Task: estimate the r²SCAN shifted to the HSE06 gap result for CaNb₁₀O₁₈ [Pc].
Answer: refractive index extrapolated to infinite wavelength 3.20, high-frequency dielectric constant 10.3, n(589 nm) 3.73, Δn(λ → ∞) 0.384, Δn(589 nm) 0.780 and photon energy at which the direct absorption coefficient reaches 1 μm⁻¹ 1.11 eV

Task: estimate the r2SCAN result for Sr₃Sn₄Sb [I4/mcm].
Answer: principal component of the electric field gradient at the tin site 5.51 ×10²¹ V/m², tin electric field gradient (EFG) asymmetry parameter 0.09, principal component of the electric field gradient at the antimony site 3.22 ×10²¹ V/m², antimony electric field gradient (EFG) asymmetry parameter 0.00, absolute value of the nuclear quadrupole coupling constant of antimony 42.3 MHz and max. NQR freq. (Sb) 12.7 MHz